Simulation summary

compound, symmetry, system, method, remark, ionization potential [eV], observed
Ba3MnNb2O9(10-11), P-3m1, "terminated by a half-occupied layer of MnO2 over BaO, from the bulk band edges", r2SCAN+U, -, 4.06, -
Bi3FeO6(100), Cmc21, "terminated by Bi over O, from the bulk band edges", hybrid DFT (HSE06), -, 5.65, -
Sr4RhO6(02-21), R-3c, "terminated by O (out of Sr2O2) over Sr2Rh, from the bulk band edges", DFT (r2SCAN), -, 3.10, -
Ba5Nb2O10(010), Cmc21, "terminated by a half-occupied layer of Ba over a half-occupied layer of Ba and O, from the bulk band edges", hybrid DFT (HSE06), -, 4.83, -
TeSe2(201), C2, "terminated by a half-occupied layer of Te over Se, from the bulk band edges", hybrid DFT (HSE06), -, 5.28, -
rock-salt PbPo(100), -, "terminated by PbPo over PbPo, from the bulk band edges", hybrid DFT (HSE06), -, 4.80, -
AuRuF6(11-20), R-3, "terminated by F over F, F and AuRu, from the bulk band edges", hybrid DFT (HSE06), -, 8.58, -
Cu2Al2Te3S(11-1), C2, "terminated by CuAlTeS over Al, from the bulk band edges", r2SCAN+rVV10, -, 5.05, -
Mg6HfS8(100), Fm-3m, "terminated by Mg4S4 over Mg2HfS4, from the bulk band edges", DFT (r2SCAN), -, 5.74, -
CdSO4(110), Cmcm, "terminated by O over S and 2 O, from the bulk band edges", DFT (r2SCAN), -, 9.90, -
ScCrF6(110), Fm-3m, "terminated by a half-occupied layer of F over ScCrF2, from the bulk band edges", hybrid DFT (HSE06), -, 10.59, -
La3AgSiS7, P63, "(11-20) surface, ending in half a plane of Ag2Si2S2 over S, from the bulk band edges", DFT (r2SCAN), -, 5.87, -
paraelectric hexagonal YMnO3(10-10), P63/mmc, "terminated by MnO2 over Y2O2, from the bulk band edges", hybrid DFT (HSE06), -, 5.76, -
Pr6N3S4Br, Pnma, "(101) surface, ending in S (out of PrNS) over Pr, Pr, S, N, Pr2NS2, S, Pr, PrN (out of PrNS) and Pr, from the bulk band edges", hybrid DFT (HSE06), 4f levels left out, 5.41, -
Ba6Si2O(10-1), P21/c, "terminated by Ba over Ba and Ba, from the bulk band edges", hybrid DFT (HSE06), -, 2.11, -
wurtzite MnSe(10-10), -, "terminated by MnSe over MnSe, from the bulk band edges", DFT (r2SCAN), -, 6.21, -
Sr5CaSe6(10-1), C2/m, "terminated by Sr5CaSe6 over Sr5CaSe6, from the bulk band edges", hybrid DFT (HSE06), -, 5.06, -
Ag3F8(010), P21/c, "terminated by F over Ag and F, from the bulk band edges", DFT (r2SCAN), -, 9.61, -
SbAs3Te6(001), P21/m, "terminated by Te over As, from the bulk band edges", hybrid DFT (HSE06), -, 4.93, -
PbCl2-type BaBrCl, Pnma, "(001) surface, ending in Cl over Ba, from the bulk band edges", hybrid DFT (HSE06), -, 6.93, -
Nb2O5(001), P1, "terminated by 3 O over O, 3 O and 4 Nb, from the bulk band edges", DFT (r2SCAN), -, 6.49, Nb2O5 (phase not stated): ionisation energy 7.79 eV
RbLuS2(10-11), R-3m, "terminated by a half-occupied layer of Rb over S, from the bulk band edges", r2SCAN+rVV10, -, 4.34, -
AuSbTe, C2/c, "(001) surface, ending in Te over Au, from the bulk band edges", r2SCAN+rVV10, -, 5.41, -
AgGaTeS, I212121, "(101) surface, ending in Ag over S, from the bulk band edges", r2SCAN+rVV10, -, 5.48, -
BaBi2S4(001), Cmcm, "terminated by BaS over S, from the bulk band edges", hybrid DFT (HSE06), -, 4.75, -
MgCd3S4(110), P-43m, "terminated by MgCdS2 over Cd2S2, from the bulk band edges", hybrid DFT (HSE06), -, 6.78, -
BaBiBS4, C2/m, "(100) surface, ending in S over Bi, from the bulk band edges", DFT (r2SCAN), -, 5.54, -
wurtzite InP(10-10), P63mc, "terminated by InP over InP, from the bulk band edges", r2SCAN+rVV10, -, 5.35, InP (F-43m): ionisation energy 5.85 eV
Ta2Co2AlSb, I-42d, "(001) surface, ending in half a plane of Co over Ta2AlSb, from the bulk band edges", hybrid DFT (HSE06), -, 4.36, -
MgHg3S4(110), P-43m, "terminated by Hg2S2 over MgHgS2, from the bulk band edges", r2SCAN+rVV10, -, 6.25, -
KTlO(001), C2/m, "terminated by K over O, from the bulk band edges", DFT (r2SCAN), -, 2.63, -
AuPS4(01-1), P-1, "terminated by S over S and S, from the bulk band edges", r2SCAN+rVV10, -, 5.95, -